First-principles data

At the WC level, K₂Ta₂SeS₃ (P3m1, trigonal) shows a hole mass (harmonic mean over directions) of 0.478 m_e.

At the LAK level, Mg₂SiGeSe₆ (R3, rhombohedral) shows a hole mass (harmonic mean over directions) of 0.548 m_e.

According to LDA, Rb₂SF₄Br₂ (I4/mmm, tetragonal) has a hole mass (harmonic mean over directions) of 0.268 m_e.

At the PBEsol level, Al₂SSe₂ (C2/m, monoclinic) (remark: doubtful) shows a hole mass (harmonic mean over directions) of 0.624 m_e.

At the TASK level, Ga₄AlP₄Sb (Imm2, orthorhombic) shows a hole mass (harmonic mean over directions) of 0.307 m_e.

According to PBEsol, In₂S₂Te (Cc, monoclinic) has a hole mass (harmonic mean over directions) of 0.439 m_e, a shear modulus (Hill average) of 11.14 GPa, a Young's modulus (Hill average) of 28.19 GPa, a highest zone-centre vibration of the computed cell of 334.9 cm⁻¹, a Poisson's ratio (Hill average) of 0.265 and a longitudinal speed of sound in a polycrystal of 2.716 km/s.

At the r²SCAN+D3(BJ)-ATM level, BaHfF6 (R-3m) (remark: doubtful) shows a hole mass (harmonic mean over directions) of 3.227 m_e.

At the rMS-RPBEl level, Ca₅MgSe₆ (Cm, monoclinic) (remark: doubtful) shows a hole mass (harmonic mean over directions) of 6.249 m_e.

At the AK13 level, ZnHfO₃ (R-3, rhombohedral) (remark: doubtful) shows a hole mass (harmonic mean over directions) of 1.815 m_e.

At the SCAN+rVV10 level, Pt₂Si₂S₃O₃ (Cm, monoclinic) shows a hole mass (harmonic mean over directions) of 0.958 m_e.

At the mBJ level, Pb₂AlNbO₆ (Fm-3m, cubic) shows a hole mass (harmonic mean over directions) of 0.520 m_e.

At the r²SCAN level, Sn₄SSeTe₂ (R3m, rhombohedral) (remark: doubtful) shows a hole mass (harmonic mean over directions) of 0.150 m_e.

According to SCAN, ordered Ga₀.₂₅Al₀.₇₅Sb (P-4m2, tetragonal) has a hole mass (harmonic mean over directions) of 0.149 m_e.

According to r²SCAN+D4, ordered K₀.₅Na₁.₅S (P-4m2, tetragonal) (remark: doubtful) has a hole mass (harmonic mean over directions) of 4.616 m_e.

According to PBEsol, Al3B4N7 (R3m) has a hole mass (harmonic mean over directions) of 0.955 m_e, a shear modulus (Hill average) of 161.0 GPa, a Young's modulus (Hill average) of 402.1 GPa, an elastic constant C11 of 485.8 GPa and an elastic constant C12 of 164.9 GPa.

According to mTASK, ordered Cs₀.₂Na₀.₈Cl (Immm, orthorhombic) (remark: doubtful) has a hole mass (harmonic mean over directions) of 1.106 m_e.

According to PBEsol, Mg2Ge2PN3 (C2) (remark: doubtful) has a hole mass (harmonic mean over directions) of 0.962 m_e.

At the LDA level, HfZr₂N₄ (Cm, monoclinic) (remark: doubtful) shows a hole mass (harmonic mean over directions) of 0.693 m_e.

At the optPBE-vdW level, SiTeS (Ima2, orthorhombic) shows a hole mass (harmonic mean over directions) of 1.073 m_e, a shear modulus (Hill average) of 5.58 GPa, a Young's modulus (Hill average) of 14.42 GPa, a highest zone-centre vibration of the computed cell of 525.5 cm⁻¹ and a Poisson's ratio (Hill average) of 0.292.

According to r²SCAN, AsCrF₆ (R-3, rhombohedral) has a hole mass (harmonic mean over directions) of 3.568 m_e and a largest spin moment on one atom of 2.559 μB.

According to PBEsol, Pb2AlTaO6 (P4/mmm) has a hole mass (harmonic mean over directions) of 0.459 m_e, a shear modulus (Hill average) of 110.0 GPa, a Young's modulus (Hill average) of 276.7 GPa, an elastic constant C11 of 362.7 GPa and an elastic constant C12 of 111.6 GPa.

At the GLLB-SC level, CdZn₃S₃Se (P3m1, trigonal) shows a hole mass (harmonic mean over directions) of 0.410 m_e.

At the TM level, Cu₂InGaO₄ (Pnnm, orthorhombic) (remark: doubtful) shows a hole mass (harmonic mean over directions) of 2.975 m_e.

According to PBEsol+D3, RbAgH₂I₄ (I222, orthorhombic) (remark: doubtful) has a hole mass (harmonic mean over directions) of 0.855 m_e.